{"formula": "(11-20)-oriented Na2ScO6I surface", "sg": "R-3, rhombohedral", "case": "11.0 Å film", "xc": "DFT (PBEsol)", "E_vac − E_VBM [eV]": 6.29}